{"formula": "RbBa2TaO5", "sg": "Immm", "xc": "r2SCAN meta-GGA", "mean atomic volume [Å³ per atom]": 17.8}
{"formula": "LiAgSO4", "sg": "I-4, no. 82", "case": "(100) face, t_film = 10.1 Å", "xc": "HSE06 hybrid DFT", "EA [eV]": 3.22}